GaCuTa (space group Cmcm, No. 63) by PBE -> density 11.95 g/cm³, energy above competing phases 4 meV/atom, cohesive energy 4.96 eV/atom, states at Fermi level 0.36 per eV per atom
Mo2FeCsO8 (space group P-3m1, No. 164) by r2SCAN+U -> density 3.78 g/cm³, energy above competing phases 84 meV/atom
OsNi2Ta2 (space group I4/mmm, No. 139) by PBE -> density 15.45 g/cm³, cohesive energy 7.17 eV/atom, states at Fermi level 0.60 per eV per atom
MnNbGe (space group P-62m, No. 189) by PBE -> density 8.20 g/cm³, energy above competing phases 13 meV/atom, cohesive energy 5.23 eV/atom, states at Fermi level 0.62 per eV per atom
TiNi2Si (space group Fm-3m, No. 225) by PBE -> density 6.59 g/cm³, energy above competing phases 108 meV/atom, cohesive energy 5.46 eV/atom, states at Fermi level 0.59 per eV per atom
Tl4Ba3O5 (space group R-3m) by r2SCAN+rVV10 -> density 8.33 g/cm³, cohesive energy 4.29 eV/atom
L12 ZnPt3 by PBE -> density 17.82 g/cm³, energy above competing phases 7 meV/atom, cohesive energy 4.75 eV/atom, states at Fermi level 0.99 per eV per atom
Ag2ZnC2O6 (space group R-3, No. 148) by r2SCAN -> density 5.46 g/cm³, energy above competing phases 35 meV/atom, cohesive energy 4.73 eV/atom